1. hydrogen interstitial in low-density a-InGaZnO4 with a density of 5.24 g cm⁻³, N = 168 atoms, sample 6, EF − E_CBM = 0, with respect to ½H2: HISS (remark: a learned potential made the glass; not checked against measurements) formation energy of the most favorable site in the +1 charge state -0.63 eV
2. amorphous indium zinc oxide (In:Zn = 1:1 in atomic ratio) with interstitial hydrogen, N = 162 atoms, sample 5, EF − E_CBM = 0, with respect to ½H2: DD-PBE0 (remark: a learned potential made the glass; not checked against measurements; includes a lasting rearrangement of the glass) E_form at the most stable site (OH beside 2 trapped e⁻, q = -1) 0.02 eV
3. amorphous indium magnesium oxide (In:Mg = 5:1 in atomic ratio) with interstitial hydrogen, N = 145 atoms, sample 3, EF − E_CBM = 0, with respect to ½H2: DFT (r2SCAN) (remark: a learned potential made the glass; not checked against measurements) formation energy of the most favorable site in the +1 charge state -1.46 eV, formation energy at the energetically preferred site for net charge -1, taking only the hydride form for the -1 state 1.47 eV
4. amorphous tin zinc oxide (Sn:Zn = 1:2 in atomic ratio) with interstitial hydrogen, N = 154 atoms, sample 4, EF − E_CBM = 0, with respect to ½H2: DD-PBE0 (remark: a learned potential made the glass; not checked against measurements; includes a lasting rearrangement of the glass) E_form at the most stable site (OH beside 2 trapped e⁻, q = -1) -0.17 eV
5. H interstitial in amorphous In-Ga-Zn-O (In:Ga:Zn = 1:1:4), N = 156 atoms, sample 3, EF − E_CBM = 0, with respect to ½H2: hybrid DFT (HSE06) (remark: a learned potential made the glass; not checked against measurements) E_form at the most stable site (OH beside 2 trapped e⁻, q = -1) 0.44 eV
6. H interstitial in amorphous In-Ga-Zn-O (In:Ga:Zn = 1:3:2), N = 168 atoms, sample 1, EF − E_CBM = 0, with respect to ½H2: HISS (remark: a learned potential made the glass; not checked against measurements) formation energy at the energetically preferred site for net charge -1, taking only the hydride form for the -1 state -0.12 eV
7. amorphous gallium zinc oxide (Ga:Zn = 1:5 in atomic ratio) with interstitial hydrogen, N = 150 atoms, sample 7, EF − E_CBM = 0, with respect to ½H2: DD-PBE0 (remark: a learned potential made the glass; not checked against measurements) formation energy at the energetically preferred site for net charge -1, taking only the hydride form for the -1 state -0.20 eV
8. amorphous indium silicon oxide (In:Si = 14:1 in atomic ratio) with interstitial hydrogen, N = 152 atoms, sample 2, EF − E_CBM = 0, with respect to ½H2: hybrid DFT (HSE06) (remark: a learned potential made the glass; not checked against measurements; includes a lasting rearrangement of the glass) E_form at the most stable site (OH beside 2 trapped e⁻, q = -1) 0.18 eV
9. amorphous tin zinc oxide (Sn:Zn = 1:1 in atomic ratio) with interstitial hydrogen, N = 155 atoms, sample 5, EF − E_CBM = 0, with respect to ½H2: DD-PBE0 (remark: a learned potential made the glass; not checked against measurements) formation energy of the most favorable site in the +1 charge state -0.79 eV, formation energy at the energetically preferred site for net charge -1, taking only the hydride form for the -1 state 0.43 eV
10. interstitial H in amorphous In2O3 (in cells of 150 atoms), 150-atom sample no. 2, Fermi level at the conduction band minimum, against ½H2: hybrid DFT (HSE06) (remark: a learned potential made the glass; not checked against measurements) formation energy of the most favorable site in the +1 charge state -1.83 eV, formation energy at the energetically preferred site for net charge -1, taking only the hydride form for the -1 state 1.18 eV, E_form at the most stable site (OH beside 2 trapped e⁻, q = -1) 0.93 eV
11. missing oxygen atom in amorphous In-Ga-Zn oxide with In, Ga and Zn in the atomic ratio 5:1:3, N = 168 atoms, sample 2, EF − E_CBM = 0, with respect to ½O2: DFT (r2SCAN) (remark: a learned potential made the glass; not checked against measurements) formation energy of the most favorable site in the +2 charge state 1.16 eV